Simulation summary

Within r2SCAN, Ni12Sn3As (space group P4/mmm) is found to have a mean atoms-in-molecules (AIM) charge on Ni of -0.13 e, a mean atoms-in-molecules (AIM) charge on Sn of 0.58 e and a mean atoms-in-molecules (AIM) charge on As of -0.15 e.